Calculated properties

| compound | space group | system | functional | remark | result |
|---|---|---|---|---|---|
| InAsS3 | Cmc21 | S vacancy, site 4a at 0 0.08 0.34, in the growth that favours it most | r2SCAN+rVV10 with HSE06 band edges | - | defect formation energy at the valence band maximum (q = +1) 0.81 eV |
| Mo3Ni2O8 | P6_3mc | - | r2SCAN+D3 | D3 may have made this false | theoretical direct band gap 1.27 eV |
| alpha-aluminum oxide | - | substitutional hafnium on the aluminum site paired with substitutional chlorine on the oxygen site | HSE06 hybrid DFT | Cl_O–Hf_Al(0) is lower with its parts further apart; Cl_O–Hf_Al(-1) is lower with its parts further apart | metastable (0/-) defect level above the top of the valence band 7.56 eV; metastable (0/-) defect level below the bottom of the conduction band 0.55 eV |
| P63mc ZnS(0001)A [4H polytype] on Fm-3m CaF2(111) | - | - | r2SCAN+rVV10 with HSE06 band edges | - | valence-band offset (film minus the substrate) 4.33 eV; conduction-band offset (film minus the substrate) -1.72 eV |